First-principles data

crystal	space group	method	remark	highest phonon wavenumber at q = 0 (without LO–TO splitting) [cm⁻¹]
CoPSe	Pca2_1, No. 29	PBEsol	without LO-TO splitting	417
CdHg4SSe4	Imm2	SevenNet-l3i5 (machine-learned potential)	without LO-TO splitting	217
MgLaPd2Zn	I-4m2, No. 119	PET-OMat-S (machine-learned potential)	without LO-TO splitting	245
double perovskite La2CoPtO6	-	r2SCAN	without LO-TO splitting	579
Ti8Ta6Al	R-3, No. 148	PBEsol	without LO-TO splitting	326
PtAl4Si	R-3m, No. 166	PBEsol	without LO-TO splitting	318
Cd2Zn2S3Se	R3m, No. 160	Stillinger-Weber (force field)	without LO-TO splitting	431
Ba3MgGe2	Ibam, No. 72	PBEsol	without LO-TO splitting	211
Ir4Al	I4/m, No. 87	PBEsol	without LO-TO splitting	290
Mg2CdHgTe4	P3m1, No. 156	PET-OMAD-S (machine-learned potential)	without LO-TO splitting	259
NiZnAl4	I4_1/amd, No. 141	SevenNet-l3i5 (machine-learned potential)	without LO-TO splitting	327
ordered Mg1.5Zn4.5Al	Immm, No. 71	PBEsol	without LO-TO splitting	284
Pd3Cu7	C2/m, No. 12	PBEsol	without LO-TO splitting	252
Mg2La3Pt2AuIn	Amm2, No. 38	MACE-MPA-0 (machine-learned potential)	without LO-TO splitting	233
Rh4Pt	I4/m, No. 87	PBEsol	without LO-TO splitting	216
SrMgBiI	R-3m, No. 166	LDA	without LO-TO splitting	246
Sr2Ni4GeSi	P-3m1, No. 164	PET-OMat-S (machine-learned potential)	without LO-TO splitting	332
NbMoRuC	P-6m2, No. 187	PBEsol	without LO-TO splitting	670
SrTeF6	C2/m, No. 12	PET-MAD-S 1.6 (machine-learned potential)	without LO-TO splitting	561
Fe2CoPdNi2	C2/m, No. 12	MACE-MPA-0 (machine-learned potential)	without LO-TO splitting	239
ordered BaS0.2Se0.8	Immm, No. 71	MACE-MPA-0 (machine-learned potential)	without LO-TO splitting	191
WPt2Ni2	C2/m	SevenNet-0 (machine-learned potential)	doubtful: it relaxed to a cell whose proportions differ from the given one's by over 8%; without LO-TO splitting	211
TaNb2Mo3	P4/mmm, No. 123	SevenNet-0 (machine-learned potential)	without LO-TO splitting	201
Ti2TaRu6Al3	P-3m1, No. 164	PBEsol	without LO-TO splitting	327